Simulation summary

| Compound | Symmetry | Case | Method | Remark | Result |
|---|---|---|---|---|---|
| O$_{2}$RbY | R-3m, #166 | Zr-for-Y substitution | r²SCAN with HSE06 band edges | further charges may be stable | emission linewidth at 300 K for hole capture by the 0 charge state 0.62 eV |
| SnGeO4 | I41md | N on O's site, site 8b at 0 0.19 0.73 | r²SCAN with HSE06 band edges | - | emission linewidth at 300 K for hole capture by the -1 charge state 0.65 eV |
| HfI4 | C2/c | Se on I's site, site 8f at 0.06 0.12 0.62 | r²SCAN+rVV10 with HSE06 band edges | - | emission FWHM at 300 K for electron capture in charge state 0 0.46 eV |
| 4H-CSi | - | Ti-for-Si substitution, crystallographic site 2a located at 0, 0, 0 | hybrid DFT (HSE06) | - | emission linewidth at 300 K for hole capture by the -1 charge state 0.49 eV |
| quartz-type AsGaO$_{4}$ | - | Si-for-As substitution | r²SCAN with HSE06 band edges | further charges may be stable | emission FWHM at 300 K for electron capture in charge state 0 0.70 eV |
| BeGeN$_{2}$ | Pna2$_{1}$, #33 | Li-for-Be substitution | r²SCAN with HSE06 band edges | further charges may be stable | emission FWHM at 300 K for electron capture in charge state 0 0.56 eV |
| AgBaFS | P4/nmm, #129 | vacancy on the S sublattice | r²SCAN with HSE06 band edges | further charges may be stable | emission FWHM at 300 K for electron capture in charge state +2 0.50 eV |
| rhombohedral BaO$_{3}$Ti | R3m, #160 | Ni interstitial | hybrid DFT (HSE06) | further charges may be stable | emission linewidth at 300 K for hole capture by the +1 charge state 0.80 eV |
| AlCuSe$_{4}$Zn$_{2}$ | I-42m, #121 | vacancy on the Se sublattice | r²SCAN with HSE06 band edges | - | emission linewidth at 300 K for hole capture by the -1 charge state 0.35 eV |
| ZnBr2 | I41/acd | interstitial Cu | r²SCAN+rVV10 with HSE06 band edges | - | emission linewidth at 300 K for hole capture by the -1 charge state 0.50 eV |
| HfO2 | Pca21 | V on Hf's site | hybrid DFT (HSE06) | - | emission FWHM at 300 K for electron capture in charge state 0 0.82 eV |
| BaCu$_{2}$Se$_{2}$ | Pnma, #62 | F-for-Se substitution, multiplicity 4, Wyckoff letter c, fractional position 0.34, 0.25, 0.46 | r²SCAN with HSE06 band edges | - | emission linewidth at 300 K for hole capture by the -1 charge state 0.32 eV |
| β-K2SO4-type Ba$_{2}$O$_{4}$Si | - | Al-for-Si substitution | hybrid DFT (HSE06) | - | emission FWHM at 300 K for electron capture in charge state 0 0.69 eV |
| AgBaLaSSe$_{2}$ | Cmcm, #63 | H interstitial | r²SCAN+rVV10 with HSE06 band edges | - | emission linewidth at 300 K for hole capture by the -1 charge state 0.44 eV |
| Sr3WO6 | P21/c | Ho on Sr's site, site 2a at 0 0 0 | r²SCAN with HSE06 band edges | further charges may be stable | emission linewidth at 300 K for hole capture by the 0 charge state 0.65 eV |
| orthorhombic PSi | Cmc2$_{1}$, #36 | C-for-P substitution, crystallographic site 4a located at 0, 0.11, 0.35 | r²SCAN+rVV10 with HSE06 band edges | - | emission FWHM at 300 K for electron capture in charge state 0 0.22 eV |